DFT results

clean Si(001)-2×1, reaction NH3(g) → NH2* + H* (dissociative adsorption) at the two atoms of one dimer (bare Ge and bare Ge), 2.36 nm² cell
functional: transition-state theory on rev-vdW-DF2//r²SCAN+rVV10
remark: r2SCAN+rVV10 missed its lab check on barriers; the adsorbed state is at another site
log10 of the surface reaction rate constant in s⁻¹, starting from the adsorbed state, at 400 °C: 1.3
log10 of the surface reaction rate constant in s⁻¹, starting from the adsorbed state, at 600 °C: 3.9
log10 of the surface reaction rate constant in s⁻¹, starting from the adsorbed state, at 800 °C: 5.6
log10 of the surface reaction rate constant in s⁻¹, starting from the adsorbed state, at 1000 °C: 6.8

SiO2(101) (α-cristobalite, single SiOH: 4.9 nm⁻²), C atom (in C3H7ClSi; bonded to 2 H and 2 C) of the adsorbed product of the step O-Si(nPr)Cl2* + H → O-Si(nPr)Cl* + HCl (earlier: Si(nPr)Cl3 binds at O-H and loses Cl as HCl), surface coverage 0.61 nm⁻²
functional: PBEsol ΔSCF on r²SCAN+rVV10 geometries
remark: its lab check passed, but had no case like this; the product may have lower forms
C 1s binding energy (referenced to the vacuum level of the adsorbate-free surface, calibrated to one measured line): 290.38 eV

gas-phase reaction Ru(CO)4(PEt3) → Ru(CO)3(PEt3) + CO
functional: r²SCAN-D4//PBE0-D3(BJ)
remark: this method missed its lab check
bond dissociation enthalpy at 298 K: 160.3 kJ/mol

InF3 (01-12) surface, reaction In(HCOO)* + F* + HCOOH(g) → In(HCOO)2* + HF(g) at a top In atom (originally bonded to 6 F), 1.17 nm² supercell
functional: r²SCAN+rVV10
remark: not checked against measurements; a state may be metastable
ΔE_uptake of the ligand: -0.17 eV

a-Al2O3 slab with 7.2 surface OH per nm², reaction Ru(chd)(CO)3 → Ru(chd)(CO)2* + CO (Ru(chd)(CO)3 = tricarbonyl(1,3-cyclohexadiene)ruthenium), surface cell area 1.11 nm²
functional: r²SCAN+rVV10
remark: not checked against measurements; one patch of a glass that a learned potential made; other bonds change too; the slab has a lower form
ΔE_rxn (separated reactants → adsorbed products): 0.03 eV
net reaction energy with reactants and products at infinite separation: 0.31 eV
by-product desorption energy: 0.28 eV

vanadium(III) nitride (P-6m2), H interstitial (H_i), at 1 bar H2, assuming no compound formation
functional: PBEsol on rescaled r²SCAN geometries
remark: not checked against measurements
log10 of the hydrogen solubility (atoms per host atom) at 100 °C: -16.3
log10 of the hydrogen solubility (atoms per host atom) at 400 °C: -10.8
log10 of the hydrogen solubility (atoms per host atom) at 800 °C: -8.2

Fe + O2CH dissociation channel of the isolated Fe(O2CH) molecule
functional: PBE0-D3(BJ)//ωB97X-D3(BJ)
remark: not checked against measurements; a ground state's spin is unsure
bond dissociation energy at 0 K: 3.75 eV

dissociation of adsorbed Ni(PF3)2 into adsorbed Ni(PF3) and PF3 on the Si-terminated NiSi2(111) surface
functional: rev-vdW-DF2
remark: this method missed its lab check
activation energy from the adsorbed reactant: 0.96 eV